Computed values

ZrRhIr in P63/mmc; r2SCAN; electrons per atom (filled shells, Zr 4d): 2.9; band centre from the Fermi level (filled shells, Zr 4d): -3.15 eV; electrons per atom (filled shells, Rh 4d): 8.3; band centre from the Fermi level (filled shells, Rh 4d): -2.91 eV; electrons per atom (filled shells, Ir 5d): 8.0; band centre from the Fermi level (filled shells, Ir 5d): -2.93 eV
monoclinic La₃Al₄Ge₄ in C2/m; r2SCAN; electrons per atom (filled shells, La 5d): 2.3; band centre from the Fermi level (filled shells, La 5d): -2.22 eV; electrons per atom (filled shells, La 4f): 0.2; band centre from the Fermi level (filled shells, La 4f): -1.66 eV; electrons per atom (filled shells, Al 3p): 1.9; band centre from the Fermi level (filled shells, Al 3p): -3.69 eV
orthorhombic EuPtCd in Pnma; r2SCAN; electrons per atom (filled shells, Cd 4d): 9.9; band centre from the Fermi level (filled shells, Cd 4d): -9.07 eV
Sb4Se3SI4 in Pm; r2SCAN+rVV10; electrons per atom (filled shells, Sb 5s): 1.9; band centre from the valence band top (filled shells, Sb 5s): -8.05 eV; electrons per atom (filled shells, Sb 5p): 2.5; electrons per atom (filled shells, Se 4p): 4.4; band centre from the valence band top (filled shells, Se 4p): -2.41 eV; electrons per atom (filled shells, S 3p): 4.5
orthorhombic La₂SbS₅Br in Pnma; r2SCAN; electrons per atom (filled shells, La 5d): 1.7; electrons per atom (filled shells, La 4f): 0.2; band centre from the valence band top (filled shells, La 4f): -1.32 eV; electrons per atom (filled shells, Sb 5s): 1.8; band centre from the valence band top (filled shells, Sb 5s): -8.07 eV; electrons per atom (filled shells, Sb 5p): 2.4
Gd2SiO4(CO3) in P-1; r2SCAN; electrons per atom (filled shells, C 2p): 1.4; band centre from the valence band top (filled shells, C 2p): -6.11 eV; electrons per atom (filled shells, O 2p): 4.9; band centre from the valence band top (filled shells, O 2p): -2.70 eV
MnPtCu2 in P4/mmm; r2SCAN; electrons per atom (filled shells, Mn 3d): 5.5; band centre from the Fermi level (filled shells, Mn 3d): -3.48 eV; electrons per atom (filled shells, Pt 5d): 9.2; band centre from the Fermi level (filled shells, Pt 5d): -3.78 eV; electrons per atom (filled shells, Cu 3d): 9.7; band centre from the Fermi level (filled shells, Cu 3d): -3.17 eV
orthorhombic Y₃Pt₃Zn in Cmcm; r2SCAN; electrons per atom (filled shells, Y 4d): 2.0; band centre from the Fermi level (filled shells, Y 4d): -2.75 eV; electrons per atom (filled shells, Pt 5d): 9.1; band centre from the Fermi level (filled shells, Pt 5d): -3.66 eV; electrons per atom (filled shells, Zn 3d): 10; band centre from the Fermi level (filled shells, Zn 3d): -7.53 eV
CaYNi2As2 in P-3m1; r2SCAN; electrons per atom (filled shells, Y 4d): 2.1; electrons per atom (filled shells, Ni 3d): 9.0; band centre from the Fermi level (filled shells, Ni 3d): -1.58 eV; electrons per atom (filled shells, As 4s): 1.6; band centre from the Fermi level (filled shells, As 4s): -11.42 eV; electrons per atom (filled shells, As 4p): 4.2
orthorhombic BaAgIn₂Ge in Imm2; r2SCAN; electrons per atom (filled shells, Ba 5p): 6.0; band centre from the Fermi level (filled shells, Ba 5p): -13.93 eV; electrons per atom (filled shells, Ag 4d): 9.8; band centre from the Fermi level (filled shells, Ag 4d): -4.92 eV; electrons per atom (filled shells, In 5s): 1.2; band centre from the Fermi level (filled shells, In 5s): -5.91 eV
Cu2AgAu in P4/mmm; r2SCAN; electrons per atom (filled shells, Cu 3d): 9.8; band centre from the Fermi level (filled shells, Cu 3d): -2.56 eV; electrons per atom (filled shells, Ag 4d): 9.8; band centre from the Fermi level (filled shells, Ag 4d): -5.15 eV; electrons per atom (filled shells, Au 5d): 9.7; band centre from the Fermi level (filled shells, Au 5d): -4.92 eV
tetragonal Ba₂Pd₄GaAs₃ in P4̄m2; r2SCAN; electrons per atom (filled shells, Ba 5p): 6.0; band centre from the Fermi level (filled shells, Ba 5p): -13.25 eV; electrons per atom (filled shells, Pd 4d): 9.3; band centre from the Fermi level (filled shells, Pd 4d): -3.18 eV; electrons per atom (filled shells, Ga 4s): 1.5; band centre from the Fermi level (filled shells, Ga 4s): -6.11 eV
hexagonal LaRhTl in P6̄2m; r2SCAN; electrons per atom (filled shells, Tl 6s): 1.3; band centre from the Fermi level (filled shells, Tl 6s): -6.92 eV; electrons per atom (filled shells, Tl 6p): 1.8; band centre from the Fermi level (filled shells, Tl 6p): -2.18 eV
orthorhombic Ba₅H(BO₃)₃ in C222₁; r2SCAN; electrons per atom (filled shells, Ba 5p): 5.9; band centre from the valence band top (filled shells, Ba 5p): -10.83 eV; electrons per atom (filled shells, H 1s): 1.7; band centre from the valence band top (filled shells, H 1s): -0.26 eV; electrons per atom (filled shells, B 2p): 1.1; band centre from the valence band top (filled shells, B 2p): -3.85 eV
orthorhombic HoPdGe in Imm2; r2SCAN; electrons per atom (filled shells, Ho 5d): 2.1; band centre from the Fermi level (filled shells, Ho 5d): -2.75 eV; electrons per atom (filled shells, Pd 4d): 9.2; band centre from the Fermi level (filled shells, Pd 4d): -3.59 eV; electrons per atom (filled shells, Ge 4s): 1.3; band centre from the Fermi level (filled shells, Ge 4s): -8.96 eV
hexagonal Cs₃Cr₂Cl₉ in P6₃/mmc; r2SCAN+U+rVV10; electrons per atom (filled shells, Cs 5p): 6.0; band centre from the valence band top (filled shells, Cs 5p): -5.94 eV; electrons per atom (filled shells, Cr 3d): 4.5; band centre from the valence band top (filled shells, Cr 3d): -1.90 eV; electrons per atom (filled shells, Cl 3p): 5.5; band centre from the valence band top (filled shells, Cl 3p): -1.62 eV
rhombohedral YPd₄CuGa₂ in R3̄m; r2SCAN; electrons per atom (filled shells, Ga 4s): 1.2; band centre from the Fermi level (filled shells, Ga 4s): -7.04 eV; electrons per atom (filled shells, Ga 4p): 2.3; band centre from the Fermi level (filled shells, Ga 4p): -3.41 eV
rhombohedral LaCu₃Te₃ in R3̄; r2SCAN+rVV10; electrons per atom (filled shells, La 5d): 2.1; electrons per atom (filled shells, La 4f): 0.2; band centre from the valence band top (filled shells, La 4f): -1.70 eV; electrons per atom (filled shells, Cu 3d): 9.8; band centre from the valence band top (filled shells, Cu 3d): -2.61 eV; electrons per atom (filled shells, Te 5s): 1.7
YbMnO4 in I41/amd; r2SCAN+U; electrons per atom (filled shells, O 2p): 4.8; band centre from the Fermi level (filled shells, O 2p): -3.41 eV
ScPd9Ag2 in P4/mmm; r2SCAN; electrons per atom (filled shells, Sc 3d): 1.7; band centre from the Fermi level (filled shells, Sc 3d): -2.66 eV; electrons per atom (filled shells, Pd 4d): 9.4; band centre from the Fermi level (filled shells, Pd 4d): -2.43 eV; electrons per atom (filled shells, Ag 4d): 9.8; band centre from the Fermi level (filled shells, Ag 4d): -4.31 eV
orthorhombic La₂Sn in Pnma; r2SCAN; electrons per atom (filled shells, Sn 5p): 2.9; band centre from the Fermi level (filled shells, Sn 5p): -1.74 eV
monoclinic Zr₃Ni₃PdAs₄ in Pm; r2SCAN; electrons per atom (filled shells, Zr 4d): 3.1; band centre from the Fermi level (filled shells, Zr 4d): -2.97 eV; electrons per atom (filled shells, Ni 3d): 8.9; band centre from the Fermi level (filled shells, Ni 3d): -2.15 eV; electrons per atom (filled shells, Pd 4d): 9.1; band centre from the Fermi level (filled shells, Pd 4d): -4.13 eV
TlRu(HF2)F4 in P1; r2SCAN; electrons per atom (filled shells, Tl 6s): 1.9; band centre from the valence band top (filled shells, Tl 6s): -2.87 eV; electrons per atom (filled shells, Tl 6p): 0.3; band centre from the valence band top (filled shells, Tl 6p): -4.46 eV; electrons per atom (filled shells, Ru 4d): 5.6; band centre from the valence band top (filled shells, Ru 4d): -3.76 eV
CsTiP2O7 in P21/c; r2SCAN+U; electrons per atom (filled shells, O 2p): 4.9; band centre from the valence band top (filled shells, O 2p): -5.13 eV